Computed values

Q: What does DFT-LDA give for CaCdGe in P4/nmm, tetragonal?
A: The density of states within about 0.2 eV of the Fermi level is 0.223 states/eV per atom.

Task: estimate the r²SCAN result for Fe2As2O7 in C2/m (remark: doubtful: it relaxed to a cell whose proportions differ from the given one's by over 8%; without LO-TO splitting).
Answer: highest zone-center phonon frequency 965 cm-1

Task: estimate the PET-MAD-S 1.6 (machine-learned potential) result for Ta2Pd in I4/mcm, tetragonal.
Answer: formation energy -0.08 eV/atom

Task: estimate the r²SCAN result for InCu2Sn4 in R-3m, rhombohedral (+2% biaxial strain in the (11-20) plane, other dimensions held).
Answer: mean distance to the nearest neighbour 2.779 Å, shortest distance from In to its first shell of neighbours 2.856 Å and longest distance from In to its first shell of neighbours 3.184 Å